Simulation summary

In experiments on Mn3Al2Si3O12 (Ia-3d), the bulk modulus is 174.2 GPa (spessartine). According to r²SCAN+U, Reuss's bound at 300 K, spessartine (Mn3Al2Si3O12) has a bulk modulus of 171 GPa.
Experimentally, Dy (P63/mmc) has a bulk modulus of 41.1 GPa (adiabatic). At the AM05 level, hcp Dy in P63/mmc shows a bulk modulus of 41 GPa.